r2SCAN+rVV10 run on SiMe3(OH) adsorbed on hydroxylated monoclinic ZrO2(-111), with 4.5 bridging OH per nm², molecular adsorbate, areal density 0.75 nm⁻² (remark: at best metastable, as a reacted form is lower in r2SCAN+rVV10; a bond of the surface opens) finished: shortest bond from adsorbate O to surface Zr = 2.24 Å, shortest hydrogen bond (O-H···O), adsorbate H to acceptor = 1.38 Å, largest change in oxygen-hydrogen bond length on adsorption = 0.122 Å, largest change in silicon-oxygen bond length on adsorption = 0.016 Å, largest change in silicon-carbon bond length on adsorption = 0.014 Å